Simulation summary

Compound	System	Theory	Remark	Shortest Al-Al distance across the interface [Å]	Shortest Al-O distance across the interface [Å]	Shortest Ni-Al distance across the interface [Å]	Shortest Ni-O distance across the interface [Å]
coincidence interface of NiAl(110) with Al-terminated α-Al2O3(0001)	coincidence-site match of 8:5 surface cells, θ = 0°, Al₂O₃ strain -1.8%, -3.7%	r2SCAN	an idealized interface; the partner is strained, as a thick film wouldn't be; a lower structure may exist; the conductor's atoms have changed the termination	2.59	1.72	2.37	3.18